* C$_{10}$H$_{12}$CdO$_8$ (C2/c): r²SCAN+rVV10 shifted to the HSE06 gap refractive index at 589 nm (perpendicular to the ab plane) 1.66, refractive index at 589 nm (along b) 1.72, refractive index at 589 nm (along a) 1.82
* BiSeBr (P63mc): r²SCAN+rVV10 shifted to the HSE06 gap refractive index at 589 nm (across c) 3.46, refractive index at 589 nm (along c) 3.11
* Cs6Bi4O9 (P-1): r²SCAN shifted to the HSE06 gap refractive index at 589 nm (at 41° from a) 1.96, refractive index at 589 nm (at 47° from c) 1.99, refractive index at 589 nm (at 30° from b) 2.03
* magnesium gallium vanadium oxide (Mg$_2$GaVO$_6$) (R3): r²SCAN shifted to the HSE06 gap refractive index at 589 nm (across c) 2.29, refractive index at 589 nm (along c) 2.15
* CrAm$_2$SbO$_7$ (Imma): r²SCAN+U shifted to the HSE06 gap refractive index at 589 nm (along a) 2.35, refractive index at 589 nm (along b) 2.25, refractive index at 589 nm (along c) 2.29
* Tl$_2$CeSbS$_4$ (Imma): r²SCAN+rVV10 shifted to the HSE06 gap refractive index at 589 nm (along a) 3.83, refractive index at 589 nm (along b) 3.84, refractive index at 589 nm (along c) 3.82
* bismuth magnesium telluride (Bi$_4$MgTe$_7$) (P$\bar{3}$m1): r²SCAN+rVV10 shifted to the HSE06 gap refractive index at 589 nm (across c) 6.53, refractive index at 589 nm (along c) 6.36
* manganese hafnium titanium oxide (MnHfTiO$_6$) (P4$_2$nm): r²SCAN+U shifted to the HSE06 gap refractive index at 589 nm (across c) 2.48, refractive index at 589 nm (along c) 2.61
* AgNiAuF6 (P-31c): r²SCAN+U shifted to the HSE06 gap refractive index at 589 nm (across c) 0.86, refractive index at 589 nm (along c) 0.16
* MgTe (P63/m): r²SCAN+rVV10 shifted to the HSE06 gap refractive index at 589 nm (across c) 2.20, refractive index at 589 nm (along c) 2.23
* sodium lithium titanium oxide (NaLiTi$_3$O$_7$) (Fmmm): r²SCAN shifted to the HSE06 gap refractive index at 589 nm (along a) 2.17, refractive index at 589 nm (along b) 2.19, refractive index at 589 nm (along c) 2.20
* C$_{31}$H$_{32}$BrN$_3$O$_3$ (P1): r²SCAN+rVV10 shifted to the HSE06 gap refractive index at 589 nm (at 44° from c) 1.65, refractive index at 589 nm (at 11° from b) 1.81, refractive index at 589 nm (at 30° from a) 1.97
* C$_{12}$H$_{17}$NO$_4$ (P$\bar{1}$): r²SCAN+rVV10 shifted to the HSE06 gap refractive index at 589 nm (at 52° from a) 1.55, refractive index at 589 nm (at 36° from b) 1.82, refractive index at 589 nm (at 40° from c) 2.13
* lead(IV) fluoride (I4/mmm): r²SCAN+rVV10 shifted to the HSE06 gap refractive index at 589 nm (across c) 1.65, refractive index at 589 nm (along c) 1.80
* C$_{16}$H$_{13}$NO (P$\bar{1}$): r²SCAN+rVV10 shifted to the HSE06 gap refractive index at 589 nm (at 39° from a) 1.60, refractive index at 589 nm (at 32° from b) 2.08, refractive index at 589 nm (at 23° from c) 2.59
* thallium scandium tin selenide (Tl$_2$Sc$_2$SnSe$_6$) (C2/m): r²SCAN+rVV10 shifted to the HSE06 gap refractive index at 589 nm (along b) 2.81, refractive index at 589 nm (at 30° from a) 3.21, refractive index at 589 nm (at 46° from c) 3.28
* Li2HgNiF6 (P21/c): r²SCAN+U shifted to the HSE06 gap refractive index at 589 nm (at 19° from c) 1.59, refractive index at 589 nm (at 14° from a) 1.62, refractive index at 589 nm (along b) 1.63
* KPbCrF6 (P-31c): r²SCAN+U shifted to the HSE06 gap refractive index at 589 nm (across c) 1.61, refractive index at 589 nm (along c) 1.59
* C$_{12}$H$_{11}$ClFeO (P2$_1$): r²SCAN+rVV10 shifted to the HSE06 gap refractive index at 589 nm (along b) 1.75, refractive index at 589 nm (nearly perpendicular to the ab plane) 1.80, refractive index at 589 nm (at 4° from a) 1.88
* silver gallium bromide (AgGa$_2$Br$_8$) (C2/m): r²SCAN+rVV10 shifted to the HSE06 gap refractive index at 589 nm (at 8° from a) 1.84, refractive index at 589 nm (along b) 2.33, refractive index at 589 nm (nearly perpendicular to the ab plane) 2.08
* C$_{14}$H$_{18}$N$_4$O$_4$ (P2$_1$/c): r²SCAN+rVV10 shifted to the HSE06 gap refractive index at 589 nm (at 4° from c) 1.54, refractive index at 589 nm (nearly perpendicular to the bc plane) 1.87, refractive index at 589 nm (along b) 1.88
* ordered Na$_{0.5}$Li$_{0.5}$ScF$_4$ (Cmmm): r²SCAN shifted to the HSE06 gap refractive index at 589 nm (along a) 1.49, refractive index at 589 nm (along b) 1.42, refractive index at 589 nm (along c) 1.47
* lanthanum gold oxide (LaAuO) (P4/nmm): r²SCAN shifted to the HSE06 gap refractive index at 589 nm (across c) 4.39, refractive index at 589 nm (along c) 4.41
* nickel platinum oxide (NiPt$_3$O$_8$) (R$\bar{3}$m): r²SCAN+rVV10 shifted to the HSE06 gap refractive index at 589 nm (across c) 3.82, refractive index at 589 nm (along c) 2.40
* CsClF$_2$ (Pnnm): r²SCAN shifted to the HSE06 gap refractive index at 589 nm (along a) 1.66, refractive index at 589 nm (along b) 1.58, refractive index at 589 nm (along c) 1.43
* In3PO4 (P63): r²SCAN shifted to the HSE06 gap refractive index at 589 nm (across c) 2.81, refractive index at 589 nm (along c) 4.29
* thallium lanthanum yttrium selenide (Tl$_2$LaYSe$_4$) (P2/m): r²SCAN+rVV10 shifted to the HSE06 gap refractive index at 589 nm (along b) 2.92, refractive index at 589 nm (along a) 2.93, refractive index at 589 nm (perpendicular to the ab plane) 3.00
* ScAsS$_3$ (Pnma): r²SCAN+rVV10 shifted to the HSE06 gap refractive index at 589 nm (along a) 3.09, refractive index at 589 nm (along b) 3.19, refractive index at 589 nm (along c) 3.16
* sodium silver fluoride (NaAgF$_6$) (R$\bar{3}$): r²SCAN shifted to the HSE06 gap refractive index at 589 nm (across c) 1.92, refractive index at 589 nm (along c) 1.93
* RbCd2GaO4 (I-42m): r²SCAN shifted to the HSE06 gap refractive index at 589 nm (across c) 2.09, refractive index at 589 nm (along c) 2.04
* calcium titanium nitride (CaTiN$_2$) (P4/nmm): r²SCAN shifted to the HSE06 gap refractive index at 589 nm (across c) 3.07, refractive index at 589 nm (along c) 2.83
* C$_7$H$_5$Br$_2$NO (P2$_1$2$_1$2$_1$): r²SCAN+rVV10 shifted to the HSE06 gap refractive index at 589 nm (along a) 1.72, refractive index at 589 nm (along b) 1.90, refractive index at 589 nm (along c) 1.93